First-principles data

formula & symmetry & theory & shear modulus of elasticity [GPa] & elastic modulus [GPa] & experiment \\
\hline
MnVO2 & R-3m & r2SCAN & 65 & 174 & - \\
orthorhombic zinc(II) oxide (ZnO) & #65 & r2SCAN & 36 & 100 & ZnO (P63mc): shear modulus 45.5 GPa (298 K, isotropic average from single-crystal elastic constants), Young's modulus 119 GPa (ceramic, 298 K, 0.5% porosity) \\
orthorhombic NbPS & #71 & r2SCAN & 84 & 212 & - \\
FeCrO3 & R-3 & r2SCAN+U & 91 & 230 & - \\
tetragonal ScTi$_{2}$C$_{2}$N & #139 & r2SCAN & 185 & 442 & - \\
L12 PdAu$_{3}$ & - & r2SCAN & 23 & 66 & - \\
orthorhombic CoNi$_{5}$Si$_{3}$ & #38 & r2SCAN & 85 & 226 & - \\
orthorhombic ordered Hg$_{0.5}$Zn$_{0.5}$S & #33 & r2SCAN+rVV10 & 23 & 61 & - \\
tetragonal VRu$_{3}$Si$_{2}$ & #129 & r2SCAN & 129 & 335 & - \\
monoclinic zinc aluminum selenide (ZnAl$_{2}$Se$_{4}$) & #8 & r2SCAN & 12 & 31 & - \\
monoclinic ZnFeO$_{2}$ & #8 & r2SCAN+U & 24 & 67 & - \\
AgCu2AsS4 & Pmn21 & r2SCAN+rVV10 & 26 & 70 & - \\